{"formula": "pyrite-type palladium diselenide", "case": "(001) slab, t_film = 6.3 Å", "xc": "r²SCAN", "electron affinity [eV]": 5.22, "experimental value": "PdSe2 (Pbca): electron affinity = 4.35 eV (nanostructure, 10.5 nm thick nanosheet)"}
{"formula": "CsAuO", "sg": "Cmcm, no. 63", "case": "(100) slab, t_film = 5.8 Å", "xc": "HSE06@PBE", "theoretical smallest direct gap [eV]": 2.303}